First-principles data

Calculations on the (1 1 0) face of cubic NbW2Mo (F-43m, cubic) (d_slab = 4.5 Å) with HSE06 (remark: doubtful: it includes the strain energy of another functional's geometry) yield a surface energy γ of 3.22 J/m^2. With r2SCAN+rVV10, we obtain for the Tl_In defect (site 1 of 2) in InVO4-I (sublattice concentration 1/4) a ΔE_sub of 2.90 eV.